First-principles data

amorphous ZrO$_2$ on an amorphous Al$_2$O$_3$ substrate, O vacancy (charge +2; 4.2 Å into the amorphous Al2O3 from the interface; nearest its centre are Al at 1.6 Å, O at 1.8 Å and Al at 1.9 Å) in a stack by PBEsol on HSE06 geometries (remark: atoms' shifts narrowly missed their lab check; one small model of the interface; includes a wider rearrangement of the stack) -> defect-induced Al 2p BE shift in the initial-state approximation (one atom, 1.6 Å from the defect center) 0.20 eV, defect-induced O 1s BE shift in the initial-state approximation (one atom, 1.8 Å from the defect center) 0.45 eV, defect-induced Al 2p BE shift in the initial-state approximation (one atom, 1.9 Å from the defect center) -0.15 eV, defect-induced O 1s BE shift in the initial-state approximation (one atom, 1.9 Å from the defect center) 0.43 eV, defect-induced O 1s BE shift in the initial-state approximation (one atom, 2.0 Å from the defect center) 0.32 eV, defect-induced O 1s BE shift in the initial-state approximation (one atom, 2.6 Å from the defect center) -0.14 eV
In$_{0.5}$Ga$_{0.5}$As(110) with an overlayer of Al$_2$O$_3$, Ga dangling bond (backed by three As) with added F (charge 0; 0.6 Å into the In0.5Ga0.5As from the interface; nearest its centre are F at 1.0 Å, Ga at 1.0 Å and As at 2.5 Å) in a stack by PBEsol on HSE06 geometries (remark: atoms' shifts narrowly missed their lab check; one small model of the interface; the alloy is an ordered stand-in) -> defect-induced Al 2p BE shift in the initial-state approximation (one atom, 3.6 Å from the defect center) 0.07 eV, defect-induced Al 2p BE shift in the initial-state approximation (one atom, 3.7 Å from the defect center) -0.16 eV, defect-induced In 3d BE shift in the initial-state approximation (one atom, 4.4 Å from the defect center) -0.04 eV, defect-induced Ga 2p BE shift in the initial-state approximation (one atom, 4.5 Å from the defect center) 0.08 eV, defect-induced O 1s BE shift in the initial-state approximation (one atom, 4.6 Å from the defect center) -0.28 eV, defect-induced In 3d BE shift in the initial-state approximation (one atom, 4.7 Å from the defect center) 0.07 eV
a-Al$_2$O$_3$ on monolayer MoS$_2$, S on O's site (charge 0; 1.0 Å into the amorphous Al2O3 from the interface; nearest its centre are S at 0.0 Å, Al at 2.2 Å and Al at 2.3 Å) in a stack by PBEsol on HSE06+D3(BJ) geometries (remark: atoms' shifts narrowly missed their lab check; one small model of the interface) -> defect-induced Al 2p BE shift in the initial-state approximation (one atom, 3.5 Å from the defect center) 0.02 eV
orthorhombic Hf0.5Zr0.5O2(100) on amorphous Al2O3, O vacancy (charge -1; spin moment 1 μB; at the interface; nearest its centre are Al at 2.1 Å, Hf at 2.1 Å and Zr at 2.1 Å) in a stack by PBEsol on HSE06 geometries (remark: atoms' shifts narrowly missed their lab check; one small model of the interface; the alloy is an ordered stand-in) -> defect-induced Al 2p BE shift in the initial-state approximation (one atom, 2.7 Å from the defect center) -0.32 eV, initial-state O 1s BE shift due to the defect for the atom with the lower of 2 distinct values 2.7 Å from its center -0.22 eV, change in O 1s binding energy on introducing the defect (initial-state model, 2-atom average for the higher-valued of 2 kinds of site 2.7 Å from the defect centre) -0.05 eV, defect-induced O 1s BE shift in the initial-state approximation (one atom, 2.8 Å from the defect center) -0.12 eV, defect-induced O 1s BE shift in the initial-state approximation (one atom, 2.9 Å from the defect center) -0.22 eV, defect-induced O 1s BE shift in the initial-state approximation (one atom, 3.1 Å from the defect center) -0.38 eV